AuAgCo6In4 (space group P3m1)
functional: r²SCAN
average DOS within approximately ±0.4 eV of the Fermi level: 0.574 states/eV per atom
spin polarization ratio near the Fermi energy: -53.31 %
maximum site-projected spin moment: 2.211 μ_B

tetragonal Ta3Si (space group I-4)
functional: r²SCAN
average DOS within approximately ±0.4 eV of the Fermi level: 0.601 states/eV per atom

orthorhombic Ba3Mg6Pt3Ag2Au (space group Fmm2), +3% (010) biaxial strain
functional: PBEsol
remark: doubtful: the average over energy may be far from the value at the Fermi level itself, and can even change the other way
average DOS within approximately ±0.4 eV of the Fermi level: 0.435 states/eV per atom

Ni2AgPb (space group Fm-3m)
functional: WC
average DOS within approximately ±0.4 eV of the Fermi level: 0.639 states/eV per atom

tetragonal NiRuAl3 (space group I4mm)
functional: r²SCAN
average DOS within approximately ±0.4 eV of the Fermi level: 0.277 states/eV per atom
relative energy E_rel (reference: Cmmm ordering): -47.93 meV/atom

cubic Mg4Hf4Cu3AgZn4 (space group P-43m)
functional: PBEsol
remark: doubtful
average DOS within approximately ±0.4 eV of the Fermi level: 0.373 states/eV per atom

monoclinic Ni2Fe2Co2Pd (space group Cm), R3m-type order, 0% pairs of dissimilar atoms
functional: HSEsol
remark: doubtful: the cells may be in different spin or electronic states, so their differences needn't come from the stated change
average DOS within approximately ±0.4 eV of the Fermi level: 0.492 states/eV per atom
spin polarization ratio near the Fermi energy: -55.91 %
maximum site-projected spin moment: 3.219 μ_B

tetragonal ZrNbMo2Cr4C4 (space group I4mm), P = 2.5 GPa
functional: HSE06
average DOS within approximately ±0.4 eV of the Fermi level: 0.457 states/eV per atom

TaV3Ge8 (space group Immm)
functional: SOGGA11
average DOS within approximately ±0.4 eV of the Fermi level: 0.441 states/eV per atom

CsCl-type CoSi (space group Pm-3m), spins ferromagnetic
functional: WC
average DOS within approximately ±0.4 eV of the Fermi level: 0.683 states/eV per atom
spin polarization ratio near the Fermi energy: -39.14 %
maximum site-projected spin moment: 0.537 μ_B

monoclinic Ta5W3N6 (space group C2/m)
functional: PBEsol
average DOS within approximately ±0.4 eV of the Fermi level: 0.382 states/eV per atom

monoclinic Y7In2Se3 (space group C2/m), +3% (001) biaxial strain
functional: OFR2
remark: doubtful: the average over energy may be far from the value at the Fermi level itself, and can even change the other way
average DOS within approximately ±0.4 eV of the Fermi level: 0.840 states/eV per atom

tetragonal MnFe2Si (space group P4/mmm)
functional: optPBE-vdW
average DOS within approximately ±0.4 eV of the Fermi level: 1.100 states/eV per atom
spin polarization ratio near the Fermi energy: 8.90 %
maximum site-projected spin moment: 2.737 μ_B

rhombohedral NbSn3S7Se (space group R3m)
functional: HSE06
average DOS within approximately ±0.4 eV of the Fermi level: 0.239 states/eV per atom

Rh2ZnPdBi8 (space group Pmmm)
functional: HSE06
average DOS within approximately ±0.4 eV of the Fermi level: 0.338 states/eV per atom

cubic LiMgPdSn (space group F-43m)
functional: rev-vdW-DF2
average DOS within approximately ±0.4 eV of the Fermi level: 0.291 states/eV per atom

monoclinic Ta3WB4 (space group Cm), Imm2 ordering
functional: r²SCAN
average DOS within approximately ±0.4 eV of the Fermi level: 0.261 states/eV per atom
relative energy E_rel (reference: Cm ordering): 1.494 meV/atom

tetragonal Ba5Sr3Ca2Zn2 (space group I4mm), I4mm-type order, 29% pairs of dissimilar atoms
functional: rev-vdW-DF2
average DOS within approximately ±0.4 eV of the Fermi level: 1.233 states/eV per atom

orthorhombic InGeBi (space group Pnma)
functional: r²SCAN
remark: doubtful
average DOS within approximately ±0.4 eV of the Fermi level: 0.446 states/eV per atom

WMo2NbO8 (space group P2/m), on the lattice of WMo2VO8
functional: PBEsol
average DOS within approximately ±0.4 eV of the Fermi level: 0.404 states/eV per atom

tetragonal Pt4Ni3PdAu4Al4 (space group I4mm)
functional: r²SCAN
average DOS within approximately ±0.4 eV of the Fermi level: 0.335 states/eV per atom

trigonal HfTi3Sn2 (space group P-3m1), P-3m1-type order, 43% pairs of dissimilar atoms
functional: optB88-vdW
average DOS within approximately ±0.4 eV of the Fermi level: 0.929 states/eV per atom

hexagonal TiNi3Ge2 (space group P63/mmc), under uniaxial strain of -0.8% in the [0001] direction
functional: r²SCAN
average DOS within approximately ±0.4 eV of the Fermi level: 0.675 states/eV per atom
energy relative to the unstrained structure: 0.523 meV/atom
uniaxial tensile stress (negative in compression): -1.748 GPa

monoclinic NbMoCu2Al4 (space group C2)
functional: LDA
average DOS within approximately ±0.4 eV of the Fermi level: 0.620 states/eV per atom

tetragonal MnNi12Ag3 (space group P4/mmm)
functional: r²SCAN
average DOS within approximately ±0.4 eV of the Fermi level: 0.994 states/eV per atom
spin polarization ratio near the Fermi energy: -63.75 %
maximum site-projected spin moment: 3.550 μ_B

orthorhombic RuCo2IrRh2Al6 (space group Pmm2), Pmm2-type order, 50% pairs of dissimilar atoms
functional: PBEsol
average DOS within approximately ±0.4 eV of the Fermi level: 0.267 states/eV per atom
relative energy vs. the Pmm2 ordering with 33% heteroatomic pairs: -0.495 meV/atom

Zr4NiIn (space group P4/mcc), at 6 GPa
functional: PBEsol
average DOS within approximately ±0.4 eV of the Fermi level: 1.270 states/eV per atom

C18H10F2N2Se4 (space group P-1)
functional: r2SCAN+D3(BJ)
average DOS within approximately ±0.4 eV of the Fermi level: 0.091 states/eV per atom

tetragonal Sr5Mn5O13 (space group P4/m)
functional: r²SCAN
remark: not the ground state
average DOS within approximately ±0.4 eV of the Fermi level: 0.074 states/eV per atom
spin polarization ratio near the Fermi energy: 99.97 %
maximum site-projected spin moment: 3.321 μ_B

tetragonal WCr2PtC (space group P4/mmm), +0.5% (001) biaxial strain
functional: r²SCAN
average DOS within approximately ±0.4 eV of the Fermi level: 0.684 states/eV per atom
maximum site-projected spin moment: 1.922 μ_B
energy relative to the unstrained structure: 1.064 meV/atom
⟨σ_∥⟩ (tension positive): 2.527 GPa

Cd4Sn2STe5 (space group P3m1)
functional: LDA
average DOS within approximately ±0.4 eV of the Fermi level: 0.203 states/eV per atom

Fe6CoNi5 (space group P2/m), at 6 GPa
functional: r²SCAN
average DOS within approximately ±0.4 eV of the Fermi level: 0.641 states/eV per atom
spin polarization ratio near the Fermi energy: -58.36 %
maximum site-projected spin moment: 2.806 μ_B